{"formula": "SrAlSbO4", "sg": "P21/c", "xc": "r2SCAN meta-GGA", "net magnetization [μB/atom]": 0.00}